Computed values

FePbBaO₃ (Imm2), at 2.5 GPa / DFT (PBEsol) / theoretical E_gap 0.00 eV